DFT results

[r²SCAN with semicore states] InGaZnO4 (amorphous, low density, 5.24 g/cm³), O atom (bonded to 1 In, 1 Ga and 1 Zn at 1.81 to 2.08 Å), defect-free quenched configuration #4 (remark: such values missed their lab check; a learned potential made the glass): C_Q(¹⁷O) = 6.23 MHz